DFT results

According to ωB97M-V//ωB97X-D3(BJ), the gas-phase dissociation BMe2(OSiMe3) → BMe(OSiMe3) + CH3 (remark: not checked against measurements) has a bond dissociation energy (BDE) at 0 K of 4.39 eV.
At the r2SCAN-D4//ωB97X-D3(BJ) level, the removal of one fluorine atom from an isolated SOF molecule to leave SO (remark: not checked against measurements) shows a bond dissociation energy (BDE) at 0 K of 3.68 eV.
According to CCSD(T)//ωB97X-D3(BJ), the removal of one chlorine atom from an isolated YCl₂(NCO) molecule to leave YCl(NCO) (remark: not checked against measurements) has a bond dissociation energy (BDE) at 0 K of 5.31 eV.
At the ωB97M-V//ωB97X-D3(BJ) level, the gas-phase dissociation AlFBr2 → AlFBr + Br (remark: not checked against measurements) shows a bond dissociation energy (BDE) at 0 K of 4.21 eV.
According to CCSD(T)//ωB97X-D3(BJ), the gas-phase dissociation TiF3(NH3) → TiF2(NH3) + F (remark: not checked against measurements) has a bond dissociation energy (BDE) at 0 K of 6.28 eV.
According to PBE0-D3(BJ)//ωB97X-D3(BJ), the fragmentation of RhBr into rhodium and bromine atoms in the vapor phase (remark: not checked against measurements; includes a large, rough spin-orbit shift; a ground state's spin is unsure; an atom's spin-orbit lowering may be too small) has a bond dissociation energy (BDE) at 0 K of 3.09 eV.
At the ωB97M-V//ωB97X-D3(BJ) level, the dissociation of gaseous Si(SiH₃)₂ into Si(SiH₃) and SiH₃ (remark: not checked against measurements) shows a bond dissociation energy (BDE) at 0 K of 2.74 eV.
According to B2GP-PLYP-D3(BJ)//ωB97X-D3(BJ), the dissociation of gaseous Al(O₂CH)₂ into Al(O₂CH) and O₂CH (remark: not checked against measurements) has a bond dissociation energy (BDE) at 0 K of 4.03 eV.
At the r2SCAN-D4//ωB97X-D3(BJ) level, the gas-phase dissociation GeH(OMe)2 → GeH(OMe) + OCH3 (remark: not checked against measurements) shows a bond dissociation energy (BDE) at 0 K of 2.16 eV.
At the B2GP-PLYP-D3(BJ)//ωB97X-D3(BJ) level, the removal of one chlorine atom from an isolated AlH₂Cl molecule to leave AlH₂ (remark: not checked against measurements) shows a bond dissociation energy (BDE) at 0 K of 5.09 eV.
According to PBE0-D3(BJ)//ωB97X-D3(BJ), the gas-phase dissociation PMe2Ph → PMePh + CH3 (remark: not checked against measurements) has a bond dissociation energy (BDE) at 0 K of 2.85 eV.
According to CCSD(T)//ωB97X-D3(BJ), the removal of one hydrogen atom from an isolated PbH₄ molecule to leave PbH₃ (remark: not checked against measurements) has a bond dissociation energy (BDE) at 0 K of 2.84 eV.
According to B2GP-PLYP-D3(BJ)//ωB97X-D3(BJ), the gas-phase dissociation SiH3(tBu) → SiH2(tBu) + H (remark: not checked against measurements) has a bond dissociation energy (BDE) at 0 K of 3.85 eV.
At the ωB97M-V//ωB97X-D3(BJ) level, the gas-phase dissociation Hf(NMe2)2(OH)2 → Hf(NMe2)(OH)2 + NMe2 (remark: not checked against measurements) shows a bond dissociation energy (BDE) at 0 K of 3.98 eV.
According to B2GP-PLYP-D3(BJ)//ωB97X-D3(BJ), the gas-phase dissociation GeMeCl3 → GeMeCl2 + Cl (remark: not checked against measurements) has a bond dissociation energy (BDE) at 0 K of 4.00 eV.
According to r2SCAN-D4//ωB97X-D3(BJ), the gas-phase dissociation La(CF3)2 → La(CF3) + CF3 (remark: not checked against measurements; the neutral has a lower form) has a bond dissociation energy (BDE) at 0 K of 3.22 eV.
According to CCSD(T)//ωB97X-D3(BJ), the gas-phase dissociation GaMe(nBu) → Ga(nBu) + CH3 (remark: not checked against measurements) has a bond dissociation energy (BDE) at 0 K of 1.42 eV.
According to r2SCAN-D4//ωB97X-D3(BJ), the gas-phase dissociation GaCl3(PMe3) → GaCl3 + PMe3 (remark: not checked against measurements) has a bond dissociation energy (BDE) at 0 K of 1.63 eV.
According to B2GP-PLYP-D3(BJ)//ωB97X-D3(BJ), the gas-phase dissociation HfCp(NH2) → HfCp + NH2 (remark: not checked against measurements; spin-contaminated) has a bond dissociation energy (BDE) at 0 K of 4.53 eV.
At the B2GP-PLYP-D3(BJ)//ωB97X-D3(BJ) level, the removal of one fluorine atom from an isolated NbFCl₂ molecule to leave NbCl₂ (remark: not checked against measurements) shows a bond dissociation energy (BDE) at 0 K of 5.81 eV.
At the B2GP-PLYP-D3(BJ)//ωB97X-D3(BJ) level, the gas-phase dissociation AlMe2(NSi2H6) → AlMe2 + NSi2H6 (remark: not checked against measurements) shows a bond dissociation energy (BDE) at 0 K of 5.03 eV.
At the ωB97M-V//ωB97X-D3(BJ) level, the gas-phase dissociation TeMe(CF3) → Te(CF3) + CH3 (remark: not checked against measurements) shows a bond dissociation energy (BDE) at 0 K of 2.33 eV.
At the PBE0-D3(BJ)//ωB97X-D3(BJ) level, the gas-phase dissociation ZrEtCl3 → ZrEtCl2 + Cl (remark: not checked against measurements) shows a bond dissociation energy (BDE) at 0 K of 5.02 eV.
According to ωB97M-V//ωB97X-D3(BJ), the gas-phase dissociation BH2Me → BHMe + H (remark: not checked against measurements) has a bond dissociation energy (BDE) at 0 K of 4.47 eV.